## monoclinic Mo3PtS4Te4 (space group #10)
rev-vdW-DF2 results
formation energy from the elements: -0.31 eV/atom

## tetragonal InGa2BN4 (space group #115)
WC results
remark: doubtful: it includes the strain energy of another functional's geometry
formation energy from the elements: -0.24 eV/atom

## hexagonal Ti3VAl2N2 (space group #187)
GGA-PBEsol results
formation energy from the elements: -1.17 eV/atom

## trigonal Sn4Pb (space group #164)
PBEsol+D3 results
formation energy from the elements: 0.00 eV/atom

## orthorhombic TaRh2 (space group #65)
revTPSS results
remark: doubtful: it includes the strain energy of another functional's geometry
formation energy from the elements: -0.59 eV/atom

## orthorhombic BaLaNS (space group #29)
r²SCAN+D4 results
remark: doubtful: it includes the strain energy of another functional's geometry
formation energy from the elements: -1.95 eV/atom

## orthorhombic CsRbLi2Cd2Te4 (space group #21)
HSE results
formation energy from the elements: -1.02 eV/atom

## orthorhombic Sr2Ni3O5 (space group #71)
GGA-PBEsol results
formation energy from the elements: -1.58 eV/atom

## wurtzite HgS (space group P63mc)
vdW-DF-cx results
formation energy from the elements: -0.35 eV/atom
experiment: HgS (P3121): formation enthalpy -58.2 kJ/mol (298 K, red form)

## rhombohedral TlCrF6 (space group #148)
HSE results
formation energy from the elements: -2.45 eV/atom

## monoclinic Ge4Sn2Te3Se3 (space group #12)
BEEF-vdW results
formation energy from the elements: -0.20 eV/atom

## rhombohedral Fe2Co2Si (space group #166)
HSE results
remark: doubtful: it includes the strain energy of another functional's geometry
formation energy from the elements: -0.29 eV/atom